Mn2Pt10AsP (I4/mmm) was studied in DFT-HSE06 (remark: doubtful: it includes the strain energy of another functional's geometry), where its formation energy referenced to the P4/mmm phases of MnPt5P and MnPt5As equals 5.106 meV atom⁻¹.